First-principles data

3C-SiC, arsenic interstitial, 1 × 10^20 defects per cm^3, each with charge +1 and 2 unpaired electrons, no phonon scattering by free carriers | r²SCAN + T-matrix and Boltzmann transport (remark: this method missed its lab check on dopants that give free carriers; the defect's scattering is probably a little low; leaves out scattering by the defect's spin or reorientation; may not be converged in the phonon mesh) | lattice thermal conductivity at 300 K with a boundary scattering length of 20 nm 24.9 W m⁻¹ K⁻¹ | lattice thermal conductivity at 300 K with a boundary scattering length of 100 nm 46.2 W m⁻¹ K⁻¹ | lattice thermal conductivity at 300 K with a boundary scattering length of 1000 nm 69.3 W m⁻¹ K⁻¹